r²SCAN+rVV10 predicts that acetic acid adsorbed on bare Cu2O(111) (coverage 0.81 per nm², intact) has an adsorption energy, negative when adsorption is favourable of -1.60 eV.
r²SCAN + spin-orbit coupling gives ScRuSi [Pnma] (remark: not checked against measurements) a square of the intraband plasma energy along the a axis of 5.29 eV², a bb component of the squared intraband plasma frequency, (ħω_p,bb)² of 15.8 eV² and a c-axis Drude plasma energy squared of 10.3 eV².
r²SCAN+rVV10 gives anatase TiO2 with 2 In for Ti and 1 Mo for Ti in 8 formula units (lowest arrangement found, stress-free) (remark: this method missed its lab check; these methods wrongly put other TiO2 phases below rutile) an E − E_rutile of 72.5 meV per formula unit.
RPBE on rescaled rev-vdW-DF2 geometries gives Cl in place of one N atom 4.8 Å below the N-terminated ε-TaN(10-11) surface (remark: the same calculation in rev-vdW-DF2 missed its lab check on pure metals) a substitution energy (Cl taken from gaseous HCl minus ½ H2, N returned to gaseous NH3 minus 3/2 H2) of 5.76 eV.
r²SCAN gives an excess Ca atom in non-crystalline Ta2O5 (for q = +2, averaged over cells with only the lowest-energy site of each counted) (remark: this method missed its lab check; a learned potential made the glass) a nearest-neighbour distance from Ca of 2.30 Å.
ωB97M-V/SMD//B3LYP-D4 gives hydrolysis of the Ge–O bond in the GeO2 cluster model GeCl(OH)2-OGeH3 by H2O in aqueous solution (extra explicit H2O: 3, medium: pure water, mechanism: associative) (remark: this method missed its lab check) an electronic energy ΔE of the prereaction complex referenced to the free reactants of -43.8 kJ/mol, an electronic energy ΔE of the first TS (formation of the germanium-oxygen bond) with the isolated reactants as zero of -32.1 kJ/mol, an electronic energy of INT1 (adduct) relative to the isolated reactants of -42.6 kJ/mol, an electronic energy of TS2 (H transfer) relative to the separated reactants of -30.8 kJ/mol, an INT2 (adduct) electronic energy relative to infinitely separated reactants of -35.1 kJ/mol and a ΔE(TS3, H transfer) relative to isolated reactants of -35.2 kJ/mol.
HSE06-D3//r²SCAN+rVV10 predicts that AlCl3 adsorbed on Ge(100)-(2×1), with one H on each dimer atom (coverage 0.78 per nm², intact) (remark: not checked against measurements) has a binding energy relative to ½ Al2Cl6 (negative = more stable than ½ Al2Cl6) of -0.34 eV.
PBEsol on r²SCAN geometries predicts that interstitial Al in MoP [P-6m2] (remark: not checked against measurements) has an impurity formation energy of Al with μ_Al = E_bulk(Al) of 4.77 eV.
TASK on r²SCAN+rVV10 geometries gives a T-phase (P4mm) KNbO3 (001) layer between two grounded Ir (001) contacts (17 cation planes thick, ending in KO, fcc Ir strained to fit the film, abrupt single-domain model) (remark: the same calculation in r2SCAN+rVV10 missed its lab check; carriers spilled into the film in r2SCAN+rVV10, so barriers and fields reflect a pinned band edge, not the interface; includes any change in the interface's bonding) an n-type Schottky barrier for P away from the electrode relative to P toward it of 0.62 eV.
transition-state theory on PBE0-D3(BJ) gives the gas-phase reaction SnH3(OEt) → SnH2 + EtOH (remark: not checked against measurements) a log10 of the first-order rate coefficient at the high-pressure limit, in s⁻¹, at 200 °C of -7.1, a log10 of the first-order rate coefficient at the high-pressure limit, in s⁻¹, at 300 °C of -3.5 and a log10 of the first-order rate coefficient at the high-pressure limit, in s⁻¹, at 400 °C of -0.9.
PBE0-D3(BJ) on r²SCAN+rVV10 geometries gives one Ar atom in Si3N4 (amorphous) (guest in the most stable position of one cell, its centre 2.55 Å from the nearest atom of the empty glass, nearest guest–host pair Ar–N at 2.68 Å) (remark: not checked against measurements; a learned potential made the glass) an insertion energy (from the gas phase, negative when bound) of 1.06 eV.
B3LYP-D4/C-PCM gives the second transition state in the aqueous cleavage of the Si-B bond of Si(OH)3-BH3⁻ (a cluster model of boron-doped silicon) by OH⁻ (3 further explicit waters, etchant at 1 mol/L, dissociative path; at this point: Si-O forms) (remark: continuum solvation is poor at so high a charge) a length of the Si–B bond to the leaving group of 2.926 Å, an imaginary frequency magnitude of 182 cm^-1, a length of the forming Si–O bond of 2.473 Å and an angle of the bond being formed to the leaving-group bond of 160 deg.
HSE06 (relaxed in HSE06) gives an O vacancy with one H inside, in amorphous InZnO (cation ratio In:Zn = 5:1) (averaged over sites) (remark: a learned potential made the glass; not checked against measurements) a ΔE_fill per H from H2 gas, empty vacancy q = +2, filled vacancy q = +1, EF at CBM (negative = energetically favourable) of -0.02 eV and a ΔE_fill per H from H2 gas, empty vacancy q = 0, filled vacancy q = +1, EF at CBM (negative = energetically favourable) of -0.81 eV.
B2GP-PLYP-D3(BJ)//ωB97X-D3(BJ) predicts that the gas-phase dissociative ionization e⁻ + EtCOMe → CH3C(O)CH2⁺ (rearranged) + CH3 + 2 e⁻ (parent molecule: 2-butanone) (remark: this method's mean absolute error is over its lab check's limit) has a thermochemical onset at 0 K of 10.18 eV.
HSE06 + Boltzmann transport with a constant relaxation time predicts that YCu2Ge2 [I4/mmm] (r2SCAN structure) (remark: the same calculation in r2SCAN missed its lab check on Hall coefficients for a constant mean free path) has a low-field ordinary Hall constant at 295 K for a field applied along the a direction (positive if hole-like) of 0.870 ×10⁻¹⁰ m³/C, a low-field ordinary Hall coeff. (295 K, B ∥ c, n-type negative) of -0.242 ×10⁻¹⁰ m³/C and an ordinary Hall effect (OHE) coefficient averaged over orientations at 295 K (weak field, negative for electrons) of 0.499 ×10⁻¹⁰ m³/C.
transition-state theory on optB88-vdW//r²SCAN+rVV10 predicts that the reaction Hf(NEtMe)4 → C12H31HfN4* + H* (by C-H scission; Hf(NEtMe)4 = tetrakis(ethylmethylamido)hafnium) at a full inhibitor layer of (dimethylamino)trimethylsilane (bound by SiMe3(NMe2) → SiC5H14N* + ½ H2; 2.0 per nm²), less one molecule per cell, on bare W(110) (1.48 nm² cell, gas at 10 Pa) (remark: not checked against measurements; with estimated vibrations) has an Arrhenius activation energy at 250 °C, relative to the adsorbed state of 0.52 eV, a decadic logarithm of the rate coefficient in s⁻¹ for reaction out of the adsorbed state at 250 °C of 8.1, a log10 of the rate constant of the reverse reaction in s⁻¹ at 250 °C of -1.5 and a log10 of the reactive sticking probability at 250 °C of 0.0.